First-principles data

Formula  Case  Theory  Remark  Result
t-ZrO2 (001) slab in vacuum (P42/nmc, 6 cation layers)  atomic oxygen chemisorbed as peroxide, 2 per side in each 26 Å² surface cell, axes of the 3.6 × 3.6 × 5.2 Å cell  r2SCAN+rVV10  not checked against measurements  surface energy σ (mean of both faces, relative to the crystal and free O2 at 0 K) 2.0 J/m2; E_form from bulk monoclinic P21/c and free molecular O2 at 0 K 602.6 meV per cation; bulk energy of the parent phase with respect to monoclinic P21/c bulk 60.9 meV per cation; adsorption energy per O atom as peroxide, relative to the bare film and O2 (negative if favorable) 0.295 eV; unsigned vacuum potential jump ΔV_vac between opposite faces 0.00 eV; ΔIP vs. bare film (bulk VBM reference, mean of both surfaces) 0.22 eV
a free-standing (001) film of 4 cation layers cut from monoclinic (P21/c) HfO2  with 2 × (O replaced by 2 F) on each face per 26 Å² cell  HSE06 on r2SCAN+rVV10 geometries  not checked against measurements  surface energy σ (mean of both faces, relative to the crystal and free HF and H2O at 0 K) -1.0 J/m2; ΔE vs. bulk m-phase (P21/c) and free HF and H2O at 0 K -397.6 meV per cation; E(products) − E(reactants) per O replaced by 2 F when the clean slab reacts with HF and liberates H2O -2.101 eV; unsigned vacuum potential jump ΔV_vac between opposite faces 0.00 eV; ΔIP vs. bare film (bulk VBM reference, mean of both surfaces) 1.84 eV
free-standing Hf0.5Zr0.5O2 slab (parent phase: polar orthorhombic Pca21, orientation: (011), cation layers: 6)  polar axis: c, ordering: alternate Hf and Zr planes, adsorbates per 37 Å²: 1 OH⁻ on positive face, 1 H⁺ on negative face  LDA on r2SCAN+rVV10 geometries  not checked against measurements  surface energy σ (mean of both faces, relative to the crystal and free H2O at 0 K) 1.3 J/m2; E_form from bulk monoclinic P21/c and free molecular H2O at 0 K 539.7 meV per cation; bulk energy of the parent phase with respect to monoclinic P21/c bulk 43.3 meV per cation; H2O adsorption energy per pair of charges placed on the faces, relative to the clean slab (negative if exothermic) -3.408 eV
isolated slab of 6 cation layers cleaved from bulk brookite TiO2 parallel to (100)  each surface loses 1 O per 28 Å² cell and gains 2 Cl per O lost, hkl referred to a 9.2 × 5.4 × 5.1 Å cell  HSE06 on r2SCAN+rVV10 geometries  not checked against measurements  surface energy σ (mean of both faces, relative to the crystal and free HCl and H2O at 0 K) 0.7 J/m2; E(products) − E(reactants) per O replaced by 2 Cl when the clean slab reacts with HCl and liberates H2O -0.478 eV; unsigned vacuum potential jump ΔV_vac between opposite faces 0.00 eV; ΔIP vs. bare film (bulk VBM reference, mean of both surfaces) 0.60 eV
free-standing (0001)-cut membrane of corundum-structured Al2O3 (R-3c) comprising 8 cationic layers  indexing cell: 4.8 × 4.8 × 13.0 Å, in-plane lattice: relaxed, reference area: as cut, surfaces: bare  LDA on r2SCAN+rVV10 geometries  not checked against measurements  surface energy σ (mean of both faces) 2.0 J/m2; energy relative to the bulk α (corundum, R-3c) phase 306.3 meV per cation; unsigned vacuum potential jump ΔV_vac between opposite faces 0.00 eV